Simulation summary

| Formula | Symmetry | System | Theory | Remark | Result |
|---|---|---|---|---|---|
| missing O atom with 2 H atoms added, near the boundary of amorphous HfO₂ on amorphous InGa₃Zn₂O₈ | - | 2.5 Å into the amorphous InGa3Zn2O8 from interface 1 | HSE06 | one site in one model; this method missed its lab check | one third of the trace of the 115In hyperfine tensor A, atom with the most spin, charge state +1 6901.1 MHz |
| electron-attachment-induced CO loss from gas-phase Pt(CO)₂(PF₃) giving Pt(CO)(PF₃)⁻ | - | - | B2GP-PLYP-D3(BJ)//ωB97X-D3(BJ) | not checked against measurements | minimum energy thermochemically required for the reaction at 0 K 0.24 eV |
| elementary step SiF₂CH₃* + * → SiFCH₃* + F* on TaSi₂(10-12) with Si termination | - | - | harmonic transition-state theory on rev-vdW-DF2 | this method missed its lab check on barriers; the saddle has no imaginary mode on a rigid slab; a lower minimum than the products' lies just after the saddle | log10 of the reverse rate constant in s⁻¹ at 300 °C, per site at unit coverages 13.1 |
| amorphous In-Ga-Zn-O (In:Ga:Zn = 10:1:1) | - | In atom (neighbours O at 2.01, 2.10, 2.11 and 2.20 Å; H at 1.99 Å; nearest metal In at 3.06 Å; 1.99 Å from the defect) at an O vacancy holding two H (charge +2; as one H on metal and a hydroxyl; the missing O was bonded to 4 In; nearest metals In at 2.1 Å, In at 2.2 Å, In at 2.3 Å, In at 2.3 Å and In at 3.4 Å) | LAK on r²SCAN geometries | such values missed their lab check, which had only other elements; a learned potential made the glass | ¹¹⁵In C_Q 210 MHz; EFG asymmetry parameter η 0.51 |
| rutile GeO2 | P42/mnm | interstitial Na | r²SCAN | - | QTAIM charge of the Na atom with the defect in the +1 charge state 0.82 e |
| CH₃CH₂C(ads) on IrSi(011) (b < a < c setting) with outermost Si layer | - | - | rev-vdW-DF2 | this method missed its lab check | formation energy relative to CH₄(g) and H₂(g) 2.67 eV |
| Ni | Fm-3m | bound vacancy–carbon pair, ferromagnetic | r²SCAN on rescaled RPBE geometries | not checked against measurements; this functional tends to overestimate metals' moments | common logarithm of the vacancy content per matrix atom that puts half of the C in C–vacancy complexes at 100 °C -3.3; common logarithm of the vacancy content per matrix atom that puts half of the C in C–vacancy complexes at 400 °C -2.2; common logarithm of the vacancy content per matrix atom that puts half of the C in C–vacancy complexes at 800 °C -1.7 |
| the reaction AlBrCl* → AlCl* + Br* on Al-terminated Al3Ta(110) | - | - | rev-vdW-DF2 | this method puts whole depositions too far uphill | reaction energy with each species adsorbed separately 0.47 eV |
| reaction H2* → 2 H* on Al/Ni-terminated NiAl(110) precovered with 8.5 Cl per nm² | - | 0.94 nm² cell | r²SCAN+rVV10//rev-vdW-DF2 | not checked against measurements | reaction energy with each species adsorbed separately 0.43 eV |
| Ir(111) surface with a 1/4 ML (2×2) oxygen overlayer in fcc hollow sites | - | C atom (bonded to H, C and N, and to O of the surface) of intact adsorbed pyrrole, coverage 0.98 per nm² | PBEsol ΔSCF on r²SCAN+rVV10 geometries | not checked against measurements; a bond of the surface opens | core-level C 1s binding-energy shift (relative to C bonded to H, N and C in gaseous pyrrole, after adding the adsorbate-free surface's work function) 1.32 eV |
| amorphous HfO₂ surface with an OH density of 6.7 nm⁻² | - | reaction [C2H5O]* + HfI4 → I* + [C2H5O]HfI3 at a full inhibitor layer of ethanol (bound by EtOH + OH* → C2H5O* + H2O; 5.9 per nm²), 1.19 nm² cell, gas at 10 Pa | transition-state theory on HSE06-D3(BJ)//r²SCAN+rVV10 | not checked against measurements; from a constrained structure, not a true saddle; one patch of a glass that a learned potential made; the products lie above the transition state; with estimated vibrations | kB T² d ln k/dT for the reaction from the adsorbed state at 250 °C 0.17 eV; base-10 logarithm of the unimolecular rate constant from the adsorbed state in s⁻¹ at 250 °C 10.4; log10 of the reactive sticking coefficient at 250 °C 0.0 |
| PtScP | Pnma | r2SCAN structure, axes b < a < c | LAK | its Fermi surface is small, so slight doping could change this greatly | ballistic-limit conductance per cross-sectional area, current crossing the (111) plane 0.0489 ×10¹⁵ S/m² |
| amorphous In-Ga-Zn-O (In:Ga:Zn = 1:2:1) | - | O atom (bonded to 1 In, 1 Ga and 1 Zn; to 1 In, 2 Ga and 1 Zn without the defect; 2.72 Å from the defect) at an O vacancy (charge +2; the missing O was bonded to 1 In and 2 Ga; nearest metals Ga at 2.0 Å, In at 2.4 Å, Ga at 2.6 Å, Zn at 2.6 Å and In at 3.2 Å) | r²SCAN | not checked against measurements; a learned potential made the glass; includes a lasting rearrangement of the glass; without the cell's charged background, about 0.2 eV higher per unit of positive charge; with the core hole its sign may differ | O 1s binding energy shift in the initial-state approximation, relative to the O mean in the pristine film -0.03 eV; initial-state O 1s core-level shift (CLS) from the same atom's binding energy in the pristine structure 0.02 eV |
| clean TiN(100) | - | tricarbonyl(cycloheptatriene)molybdenum adsorbed on a full inhibitor layer of butanal (bound by butanal → C4H7O* + ½ H2; 5.6 per nm²), 1.78 nm² cell, gas at 10 Pa | transition-state theory on optB88-vdW//r²SCAN+rVV10 | not checked against measurements; its electronic state is in doubt; with estimated vibrations | log10 of the equilibrium fractional coverage by the intact molecule at 250 °C, ignoring reactions -6.7 |
| reaction tmeda* → CH3N(CH3)CH2CHN(CH3)CH3* + H* on Ni-terminated δ-Ni2Si(100) (axes b < a < c) | - | tmeda: tetramethylethylenediamine | RPBE//rev-vdW-DF2 | not checked against measurements | reaction energy with each species adsorbed separately 0.48 eV |
| bare Ta(110) slab | - | C atom (in CO; bonded to O, and to 3 Ta of the surface) of the adsorbed product of the step Ru(dmbd)(CO)3 → Ru(dmbd)(CO)2* + CO* (dmbd = 2,3-dimethylbutadiene), coverage 0.81 per nm² | RPBE ΔSCF on r²SCAN+rVV10 geometries | not checked against measurements; the product may have lower forms | shift in carbon 1s binding energy, after adding the work function of the surface without adsorbates, from that of carbon bonded to oxygen and ruthenium in Ru(dmbd)(CO)₃ vapor -3.84 eV |
| bare Cu(111) versus AlN(0001), with NH2 on three in four of the top Al atoms and NH3 on the rest | - | initial uptake of HfCl4 after the inhibitor acetic acid (100 Pa; a layer with a one-molecule gap in each cell wherever it stays), precursor at 10 Pa | transition-state theory on rev-vdW-DF2//r²SCAN+rVV10 (no better than guessing on published processes) | this method missed its lab check on sticking probabilities; first steps on ideal surfaces, not a film's selectivity; the limits are for a further step that takes 1 s or no time; this approach missed its lab check on selectivity; uptake on Cu(111) is rough | minimum log10 ratio of the uptake rate on Cu(111) to that on AlN at 350 °C -8.9; upper limit of log10 of the uptake rate on Cu(111) over that on AlN at 350 °C 2.1 |
| zinc blende GaN with Mg on 8.33% of the cation sites and Zr on 8.33% of the cation sites | - | stress-free, one quasi-random Ga40Mg4Zr4N48 cell | r²SCAN+rVV10 | not checked against measurements | unit-cell edge length a 4.547 Å |
| bare Mo(110) | - | MoOF4 adsorbed on a full inhibitor layer of bis(dimethylamino)dimethylsilane (bound by SiMe2(NMe2)2 → SiC6H17N2* + ½ H2; 2.0 per nm²), less one molecule per cell,, 1.54 nm² cell | transition-state theory on optB88-vdW//r²SCAN+rVV10 | not checked against measurements; with estimated vibrations | Arrhenius activation energy of molecular desorption at 400 °C 3.94 eV; log10(k_des/s⁻¹) for molecular desorption at 250 °C -20.8; log10(k_des/s⁻¹) for molecular desorption at 400 °C -12.3; log10(k_des/s⁻¹) for molecular desorption at 550 °C -7.0 |
| gaseous Co(OAc)2 | - | name: bis(acetato)cobalt | ωB97M-V without VV10//ωB97X-D3(BJ) | not checked against measurements | mean electronic polarisability at zero frequency 12.3 Å³ |
| reaction of Al(CH₃CH(CH₂)CH₃)3* with CuCl* to form Al(CH₃CH(CH₂)CH₃)3Cl* and Cu* on aluminum-terminated θ-CuAl₂(001) | - | - | harmonic transition-state theory on optB88-vdW//rev-vdW-DF2 | the same calculation in rev-vdW-DF2 missed its lab check on barriers; the surface itself rearranges; only an estimate, as no saddle converged; further bonds break past the saddle | log10 of the reverse rate constant in s⁻¹ at 300 °C, per site at unit coverages 1.5 |
| methylated amorphous SiO2 (a model of SiOCH), with 2.8 Si-CH3 and 1.4 OH per nm² | - | tris(acetylacetonato)ruthenium adsorbed on a full inhibitor layer of bis(dimethylamino)dimethylsilane (bound by SiMe2(NMe2)2 + H* → SiC4H12N* + C2H7N; 0.7 per nm²), 1.45 nm² cell, gas at 10 Pa | transition-state theory on r²SCAN+rVV10 | not checked against measurements; crowded by its periodic images; one patch of a glass that a learned potential made; the slab may have a lower form; with estimated vibrations | log10 of the equilibrium fractional coverage by the intact molecule at 250 °C, ignoring reactions -6.2 |
| Σ73 (1 1 12)[1-10] symmetric tilt grain boundary in bcc W | - | - | r²SCAN | not checked against measurements; may depend on the cell's size | W_sep (to plain, relaxed crystal faces) 6.33 J m⁻² |
| Ruddlesden-Popper Sr₂TiO₄ with 1 La and 1 Na substituting for Sr per 4 formula units | - | lowest arrangement found, stress-free, space group Cm, the ideal Ruddlesden-Popper cell's axes a ≤ b, single domain at 0 K and fixed strain | r²SCAN+rVV10 with PBEsol's Born charges and ε∞ | this method missed its lab check; the cell is polar, so this may be a frozen ferroelectric's response | effective dielectric constant along the a axis over a ±1 MV/cm field range 93.6; change in a-axis polarization from 0 to 1 MV/cm 8.20 μC/cm2; Wst (1 MV/cm, E ∥ a) 2.63 J/cm³ |
| gas-phase reaction WCl5(C2H4) → WCl5 + C2H4 | - | - | PBE0-D3(BJ) | - | d_reactant(W-C), leaving ligand 2.638 Å; cumulative Wiberg-Mayer bond order of the leaving ligand to the remaining fragment 0.41; Bader fragment charge of the leaving ligand before dissociation 0.11 e; electronic dissociation energy to frozen fragments 96 kJ mol⁻¹ |
| 4H-SiC | - | fluorine–titanium defect pair (F_C–Ti_Si), 4H polytype, charge -1, C1 symmetry, atom: the defect's F, with 1 Si and 1 Ti as neighbours | RPBE at r²SCAN's lattice | - | highest local vibrational mode (LVM) frequency with only this atom allowed to move 690 cm-1 |
| elementary step SiClI₃* → SiClI₂* + I* on Si-terminated MoSi₂(10-11) (hexagonal phase) | - | - | harmonic transition-state theory on RPBE//rev-vdW-DF2 | the saddle has no imaginary mode on a rigid slab | log₁₀ of the surface reaction probability per collision from the gas phase at 300 °C -11.3 |
| a-InZnO (In:Zn = 5:1) | - | O atom (bonded to 3 In and 1 Zn; 3.88 Å from the defect) at an O vacancy holding two H (charge +2; as one H on metal and a hydroxyl; the missing O was bonded to 4 In and 1 Zn; nearest metals Zn at 2.0 Å, In at 2.3 Å, In at 2.6 Å, In at 2.7 Å and In at 2.8 Å) | LAK on r²SCAN geometries | such values missed their lab check; a learned potential made the glass | electric quadrupole coupling constant C_Q of the O-17 nucleus -1.66 MHz |
| amorphous In-Ga-Zn-O (In:Ga:Zn = 2:2:1) | - | Ga atom (bonded to 5 O; 2.84 Å from the defect) at interstitial H (charge +1; as a hydroxyl; nearest metals Ga at 2.4 Å, In at 2.5 Å, Ga at 2.7 Å, Ga at 2.8 Å and In at 3.2 Å) | HSE06 on r²SCAN geometries | such values missed their lab check; a learned potential made the glass | NQCC C_Q for Ga-71 -12.8 MHz |
| ZnO | P63mc | perfect basal screw dislocation, Burgers vector 1/3⟨11-20⟩, line along ⟨11-20⟩, core structure: shuffle set, in the middle of a six-membered ring, dipole array with cores 16 Å apart | r²SCAN | not checked against measurements | E_core (rc = b) 0.353 eV/Å; E_core + Eel per unit length of dislocation 0.561 eV/Å; prelogarithmic energy factor 0.206 eV/Å; dislocation excess volume per unit length -0.9 Å³/Å |
| gas-phase dissociation NiF(acac) → Ni(acac) + F | - | acac: acetylacetonato | PBE0-D3(BJ)//ωB97X-D3(BJ) | not checked against measurements | bond dissociation energy at 0 K 4.60 eV |
| diamond (C) | - | silver at a substitutional site (Ag_C) | r²SCAN | this charge state isn't settled | QTAIM charge of the Ag atom with the defect in the +1 charge state 0.62 e |